DFT results

non-crystalline Ta2O5 with 4.7 surface OH per nm², reaction O-H* + O-Hf(NMe2)3* → (O)2Hf(NMe2)2* + HNMe2 (later ligand exchange; following O-H* + Hf(NMe2)4 → O-Hf(NMe2)3* + HNMe2; the grafted Hf is bonded to one O and one OH of the surface), 1.27 nm² supercell by HSE06-D3(BJ)//r²SCAN+rVV10 (remark: r2SCAN+rVV10 missed its lab check on barriers; one patch of a glass that a learned potential made; the starting surface has a lower form) => Ea (relative to the path's starting point) 0.74 eV, ΔE‡_rev (adsorbed products) 1.27 eV
monoclinic ZrO2 (space group P21/c), C on O's site next to Ti on Zr's site, charge -1, spin 1/2, on the O site with 4 Zr at a mean 2.21 Å, about C1 symmetry, nucleus: Ti with 6 O at 1.91 to 2.42 Å and 1 C at 1.99 Å, part of the defect, 1.99 Å from the atom with the most spin by DD-PBE0 on HSE06 geometries (remark: not checked against measurements; this charge is never the stable one) => nuclear quadrupole coupling constant CQ of ⁴⁷Ti -52.3 MHz
zirconium disilicide (ZrSi2) (space group #63), free-standing [100] NW (diameter 0.42 nm), 3 atoms/cell, cell formula ZrSi2 by r²SCAN (remark: not checked against measurements; magnetic here, unlike the bulk, perhaps spuriously) => excess energy with respect to bulk at 0 K 2.191 eV/atom, energy relative to bulk, normalised to the nominal surface area (T = 0 K) 2.18 J/m2
monoclinic hafnia, (W_Hf–La_Hf) defect complex, ground-state configuration in each charge state by HSE06 (remark: the supercell may bias an open shell's anisotropy; it may have changed its form; not checked against measurements) => thermodynamic transition level ε(+1/0) relative to the valence band maximum under -2% biaxial strain in the (001) plane 3.232 eV
amorphous In-Ga-Zn oxide (In:Ga:Zn = 2:3:1), O atom (bonded to 3 Ga; to 1 In and 3 Ga without the defect; 2.92 Å from the defect) at an O vacancy (charge +2; the missing O was bonded to 2 In and 1 Ga; nearest metals In at 2.1 Å, In at 2.4 Å, Ga at 2.8 Å, Ga at 3.1 Å and Zn at 3.3 Å) by r²SCAN (remark: such values missed their lab check; a learned potential made the glass; includes a lasting rearrangement of the glass) => ¹⁷O quadrupolar coupling constant C_Q 4.42 MHz, quadrupole asymmetry parameter η 0.55
a (001) superlattice of perovskite SrTiO3 and SrHfO3, 1 and 3 cation planes in turn, stress-free, space group Pc, pseudocubic axes a ≤ b by PBEsol on r²SCAN+rVV10 geometries (remark: not checked against measurements) => mean Z*aa(Sr) 2.52 e, mean Sr BEC along b 2.52 e, ⟨Z*cc⟩ of Sr 2.54 e, mean Z*aa(Ti) 5.54 e, mean Ti BEC along b 5.54 e, ⟨Z*cc⟩ of Ti 5.47 e
the aqueous cleavage of the Si-O bond of SiF-O at a bridgehead of the cage Si(OSiH2O)3SiH (a cluster model of SiO2) by HF2⁻, 3 further explicit waters, etchant at 1 mol/L, associative path by r²SCAN-D4/SMD//B3LYP-D4 (remark: this method missed its lab check) => complexation free energy at 25 °C (reactant complex minus separated reactants) 23.6 kJ/mol, Gibbs free energy of the first transition state (Si-F bond formation) relative to the separated reactants at 25 °C 43.5 kJ/mol, ΔGIM relative to the sum of the isolated reactants (adduct intermediate, T = 25 °C) 12.1 kJ/mol, G(TS2) − G(separated reactants) for Si–O bond breaking with H transfer at 25 °C 33.3 kJ/mol, free energy of the product complex with respect to the isolated reactants at 25 °C -25.1 kJ/mol
B diffusion along the (21-31) twin boundary in hcp Ru by PBEsol (remark: the same calculation in r2SCAN missed its lab check) => E_segr vs the solute in its ground-state site in bulk Ru (<0 = bound) -2.46 eV
the reaction Zr(CH3NCH2)(N(CH3)2)2(Cp)* → Zr(N(CH3)2)2(Cp)* + CH3NCH2* on Al-terminated D023-ZrAl3(110) by harmonic transition-state theory on optB88-vdW//rev-vdW-DF2 (remark: the same calculation in rev-vdW-DF2 missed its lab check on barriers) => log10(kf/s⁻¹) at 200 °C 4.8, log10(kf/s⁻¹) at 300 °C 6.0, log10(kf/s⁻¹) at 400 °C 6.9, log10 of the reverse rate constant in s⁻¹ at 300 °C, per site at unit coverages 1.9
TaC (space group Fm-3m), free-standing 1.01 nm diameter [100] nanowire, 32 atoms per repeat, as Ta16C16 by r²SCAN => density of states at the Fermi level 0.320 states/(eV atom)
4H-silicon carbide (space group #186), vanadium incorporated on the Si sublattice next to S incorporated on the C sublattice, 4H polytype, charge 0, spin 3/2, on the quasi-cubic site of C and the quasi-cubic site of Si, about Cs symmetry, nucleus: Si with 4 C at 1.82 to 1.91 Å, 3.14 Å from the atom with the most spin, mean of 2 alike by HSE06 (remark: the isotropic part lacks core polarization) => Fermi-contact hyperfine coupling a for silicon-29 -25.8 MHz, anisotropic part b of the silicon-29 hyperfine interaction (where A∥ = a + 2b) -0.81 MHz
reaction WCl5(g) + 5/2 CH3CH(CH3)OH(g) → W(s) + 5/2 CH3C(CH3)O(g) + 5 HCl(g) by r²SCAN+rVV10//rev-vdW-DF2 (remark: this method missed its lab check, putting depositions too far uphill) => reaction energy (electronic) 2.90 eV, reaction free energy at 200 °C with each gas at 1 bar -0.46 eV, reaction free energy at 300 °C with each gas at 1 bar -1.03 eV, reaction free energy at 400 °C with each gas at 1 bar -1.61 eV